First-principles data

ZB gallium arsenide, Sn-N pair (Sn_Ga–N_As), charge 0, spin 1/2, about C3v symmetry, nucleus: As with 3 Ga at 2.45 to 2.46 Å and 1 Sn at 2.67 Å, 4.31 Å from the atom with the most spin, mean of 3 alike
functional: PBEsol on HSE06 geometries
remark: a mean over unlike nuclei or directions; the isotropic part lacks core polarization; in a test radical the isotropic part was over 25% off the all-electron value
⁷⁵As isotropic hyperfine coupling constant a_iso: 104 MHz
axial component T of the As-75 hyperfine tensor (A∥ = a_iso + 2T): 21.5 MHz